Crystal, Symmetry, Case, Functional, Remark, Result
H/Si(110) at a coverage of one H on every top-layer Si atom, -, "etch step (*Si)(*SiH)Si(OH)2 + H2O(g) + NH3(g) → (*SiH)Si(OH)3 + *SiH + NH3(g) (H2O breaking the Si-Si back bond, with NH3 as the proton's relay; once the site has reacted with 1 H2O), 1.25 nm² surface cell", RPBE//r2SCAN+rVV10, not checked against measurements, "E(slab with both reactants co-adsorbed) − E(slab) − ΣE(isolated molecules) -0.44 eV; reaction energy ΔE_r (free reactants → free products) -1.47 eV; reaction energy E_rxn (separated reactants to separated products, best of the sites sampled) -1.52 eV; ΔE_rxn from isolated reactants to adsorbed products (before desorption) -1.18 eV; desorption energy of the gas-phase product -0.29 eV"
Ni2Al3, #164, "Nb impurity, chemical potentials bounded by the elemental phases or spontaneous vacancy formation, competing compounds not considered", DFT (r2SCAN), this method missed its lab check; may not be converged with the cell's size; this route is in doubt, "equilibrium activation energy for diffusion by the Ni vacancy mechanism, relative to its most stable site (Ni-rich limit) 6.35 eV; equilibrium activation energy for diffusion by the Ni vacancy mechanism, relative to its most stable site (Al-rich limit) 2.09 eV"
adsorbed CH3F → adsorbed CH3 + adsorbed F on θ-CuAl2(101) with Al/Cu termination, -, -, RPBE//rev-vdW-DF2, -, "E_TS − E_IS, with the adsorbed reactant as initial state 0.50 eV; saddle-point energy with respect to the gaseous reactant 0.56 eV"
a single Ge adatom on Ta(100), -, -, transition-state theory on PBEsol with r2SCAN+rVV10's prefactor, "the same calculation in r2SCAN+rVV10 missed its lab check on barriers; the prefactor is assumed, and may be tenfold off", per-path rate constant for adatom exchange with a surface atom at 25 °C 3.9e-28 s⁻¹; per-path rate constant for adatom exchange with a surface atom at 100 °C 4.4e-20 s⁻¹; per-path rate constant for adatom exchange with a surface atom at 250 °C 6.8e-11 s⁻¹; per-path rate constant for adatom exchange with a surface atom at 400 °C 8.4e-06 s⁻¹
amorphous In-Ga oxide (In:Ga = 1:5), -, "Ga atom (bonded to 4 O; 3.41 Å from the defect) at an O vacancy holding one H (charge +1; as H on metal; the missing O was bonded to 3 Ga; nearest metals Ga at 1.7 Å, Ga at 2.1 Å, Ga at 2.2 Å, Ga at 3.4 Å and Ga at 3.6 Å)", LAK on r2SCAN geometries, such values missed their lab check; a learned potential made the glass; the structure isn't a minimum in HSE06, ⁷¹Ga NMR quadrupolar coupling parameter C_Q 21.2 MHz
amorphous HfO2/monolayer WSe2 stack, -, W atom (bonded to 5 Se at 2.49 to 2.53 Å and 2 W at 3.08 Å; 2.5 Å from the defect's centre; 3.2 Å into the monolayer WSe2 from the other interface) at a Se vacancy (charge 0; 1.6 Å into the monolayer WSe2 from the interface) in a stack, PBEsol ΔSCF on HSE06+D3(BJ) geometries, atoms' shifts narrowly missed their lab check; one small model of the interface, W 4f BE shift vs. the same atom without the defect 0.01 eV; initial-state contribution to the W 4f core-level shift relative to the same atom without the defect 0.05 eV; final-state (screening) contribution to the W 4f binding energy shift relative to the same atom in the defect-free structure -0.04 eV
wurtzite aluminum nitride, #186, "iridium dopant on an aluminum site, μ_tot(q = +1) = 1 μB, μ_tot(q = 0) = 2 μB", DD-r2SCAN, "from an extrapolated curve; such barriers missed their lab check, and real ones can be far lower", "height of the crossing point above the initial-state minimum in the configuration coordinate diagram, hole capture at q = 0 1.39 eV"
amorphous InGaZnO4 with 6.9 OH/nm², -, "band of the rock of CH3 bonded to C (mixed with the skeletal bend at Al bonded to C and three O; the 4th highest in wavenumber of 4 such; one mode per cell) at the reacting site before the step O-AlMe(OiPr)* + H2O → O-Al(OH)(OiPr)* + CH4 (earlier: AlMe2(OiPr) monomer binds at O-H and loses Me as CH4), cell area 1.2 nm²", r2SCAN+rVV10, "such values missed their lab check in r2SCAN+rVV10; one small patch, and a learned potential made the glass", ν̃_harm 458 cm-1; harmonic frequency ω of the deuterated analog (D for H) 412 cm-1
reaction Pt(CH3)2(CO)2* → Pt(CH2)(CH3)(CO)2* + H* on Si-terminated PtSi(011) (axes b < a < c) precovered with 3.8 CH3 per nm², -, surface cell area 1.58 nm², RPBE//rev-vdW-DF2, "the reactant is unbound in this method, so this means little", "E_TS − E_IS, with the adsorbed reactant as initial state 1.46 eV"
bare (111)-oriented aluminum surface, -, "N atom (bonded to 2 H and N) of intact adsorbed N2H4, adsorbed at an areal density of 0.91/nm²", r2SCAN+rVV10, -, N–H bond length 1.02 angstrom; length of the N–N bond 1.46 angstrom; z coordinate relative to the highest non-hydrogen atom of the slab without adsorbate 3.2 angstrom
hexagonal gallium nitride, -, "boron dopant on a gallium site adjacent to a beryllium dopant on a gallium site, charge 0, Cs symmetry, local vibrational mode: the 8th highest of 11, in a phonon gap", DFT (r2SCAN), -, squared amplitude of the normalised mass-weighted eigenvector on one N atom at a distance of 1.70 Å from the defect Be 0.08; squared amplitude of the normalised mass-weighted eigenvector on one N atom at a distance of 1.67 Å from the defect B 0.05
H-decorated B_Si near the (001) Si–Si3N4 interface, -, "located in Si, interface 1 at a distance of 3.8 Å", hybrid DFT (HSE06), one site in one model; shallow levels aren't counted, charge state stable for all Fermi levels in the Si band gap 0.00 e
SiHCl3* on Co–Si-terminated CoSi(100) with 1.9 preadsorbed Cp groups per nm², -, surface cell area 1.56 nm², rev-vdW-DF2, this method missed its lab check on clean surfaces, adsorption energy E_ads (negative = bound) -0.69 eV
cubic diamond (carbon), -, "boron at a substitutional site adjacent to magnesium at a substitutional site, charge +1, spin 1, about C3v symmetry, nucleus: B with 3 C at 1.53 Å and 1 Mg at 1.87 Å, part of the defect, 3.26 Å from the atom with the most spin", r2SCAN on HSE06 geometries, -, C_Q(¹¹B) 4.74 MHz; local spin population from Voronoi analysis -0.002 electrons
amorphous In-Zn oxide (In:Zn = 1:3), -, "Zn atom (bonded to 5 O at 1.96 to 2.13 Å), defect-free, quenched sample 7", r2SCAN with semicore states, "such values missed their lab check; a learned potential made the glass; the sign means little, as η is near 1", ⁶⁷Zn NQCC (C_Q) 10.0 MHz
hafnium oxide, #29, "yttrium dopant on a hafnium site adjacent to interstitial hydrogen, charge -1, spin 1/2, about C1 symmetry, nucleus: Hf with 7 O at 2.01 to 2.27 Å and 1 H at 2.18 Å, 2.18 Å from the atom with the most spin", PBEsol on HSE06 geometries, this charge is never the stable one; the electron may be partly the host's own, local spin population from Voronoi analysis 0.070 electrons
amorphous In-Zn oxide (In:Zn = 2:1), -, "O atom (bonded to 3 In; 2.93 Å from the defect) at two interstitial H from a split H2 (charge 0; as one H on metal and a hydroxyl; the metals nearest to either H are Zn at 1.6 Å, Zn at 1.7 Å, In at 2.6 Å, Zn at 2.6 Å and In at 2.6 Å)", LAK on r2SCAN geometries, such values missed their lab check; a learned potential made the glass, ¹⁷O quadrupole coupling C_Q (eQV_zz/h) -2.85 MHz
"amorphous multicomponent oxide with In, Ga and Zn cations in a mole ratio of 3:1:1", -, "O atom (bonded to 2 In, 1 Ga and 1 Zn; 3.50 Å from the defect) at an O vacancy with one H 2.7 Å away (charge -1; as H on metal; the missing O was bonded to 4 In; the metals nearest to the vacant site are In at 1.9 Å, In at 2.3 Å, In at 2.6 Å, In at 2.7 Å and In at 2.8 Å)", LAK on r2SCAN geometries, "such values missed their lab check; a learned potential made the glass; it may ionize in a larger cell; metals trap two of the electrons, and in HSE06 such forms are almost never as stable as charge +1", ¹⁷O quadrupole coupling C_Q (eQV_zz/h) 2.87 MHz
MgO, Fm-3m, "Li on Mg's site next to Li on Mg's site, charge -1, spin 1/2, about C2v symmetry, nucleus: Mg with 6 O at 2.09 to 2.17 Å, 4.59 Å from the atom with the most spin, mean of 2 alike", PBEsol on HSE06 geometries, "HSE06, which gave the structure, may spread the hole too far; the isotropic part lacks core polarization", isotropic part of the ²⁵Mg hyperfine tensor 0.54 MHz; anisotropic ²⁵Mg hyperfine coupling constant b (A∥ = a + 2b) -0.12 MHz
"amorphous multicomponent oxide with In, Ga and Zn cations in a mole ratio of 1:3:6", -, "Zn atom (bonded to 4 O; 2.94 Å from the defect) at an O vacancy with one H 2.9 Å away (charge -1; as H on metal; the missing O was bonded to 1 Ga and 3 Zn; the metals nearest to the vacant site are Zn at 1.7 Å, Ga at 1.7 Å, Zn at 1.7 Å, Zn at 2.6 Å and Zn at 2.9 Å)", LAK on r2SCAN geometries, "such values missed their lab check; a learned potential made the glass; metals trap two of the electrons, and in HSE06 such forms are almost never as stable as charge +1", ⁶⁷Zn NQCC (C_Q) 26.2 MHz
the reaction ScBr3* → ScBr2* + Br* on Al/Sc-terminated Al3Sc(111) precovered with 8.6 CH3 per nm², -, 1.16 nm² cell, r2SCAN+rVV10//rev-vdW-DF2, "the same calculation in rev-vdW-DF2 missed its lab check on clean surfaces' barriers; the barrier may be too high, as the path starts above the reactants' lowest state; the saddle has no imaginary mode on a rigid slab", saddle-point energy with respect to the gaseous reactant 0.19 eV
breakdown of RhCl(PF3)2* into RhCl(PF3)* and PF3* on an Rh(111) surface carrying a preadsorbed Al layer of 11.4 atoms per nm², -, surface cell area 1.57 nm², RPBE//rev-vdW-DF2, "the surface itself rearranges; the layer rearranges into a lower form than its reference; an adsorbed state may be short-lived; it may split as it lands; counts from the reactant's rearranged layer; the top may be too high, as its layer is in a higher form than the reactant's; the search may have missed a lower arrangement of the layer", "E_TS − E_IS, with the adsorbed reactant as initial state 1.09 eV"
rutile (titanium dioxide), -, "platinum dopant on a titanium site, charge -1, spin 1/2, about D2h symmetry, nucleus: Ti with 6 O at 1.88 to 1.99 Å, 3.58 Å from the atom with the most spin, mean of 4 alike", hybrid DFT (HSE06), "hardly checked against measurements for such a metal; much of the isotropic part may be the PAW potential's error; the orbital term is left out, and may be large", isotropic HFCC of titanium-47 5.10 MHz
a Ga vacancy near the interface of pseudomorphic Al0.25Ga0.75N on GaN(0001), -, "1.0 Å into the Al0.25Ga0.75N from interface 2, the N face, (000-1), of GaN against Al0.25Ga0.75N, at a site bonded to 4 N", TASK, one site in one model; shallow levels aren't counted; the defect moves or rebonds away from this site, "charge state with minimum formation energy at the GaN VBM 3 e; q(E_F = E_CBM), GaN -3 e"